Simulation summary

We ran transition-state theory on r2SCAN+rVV10 on the reaction O-Si(SiCl3)Cl2* + OH → O-Si(SiCl3)Cl(OH)* + Cl (ligand's substitution by a radical; following O-H* + Si2Cl6 → O-Si(SiCl3)Cl2* + HCl; the grafted Si is bonded to one O of the surface; SiCl3 = trichlorosilyl) on α-cristobalite SiO₂(101) slab with 4.9 single Si–OH groups per square nanometer of surface (slab area 1.63 nm² per cell) (remark: not checked against measurements; a barrierless path may exist) and found that its lg(k/s⁻¹) for passage over the barrier from the adsorbed state at 400 °C is 11.6.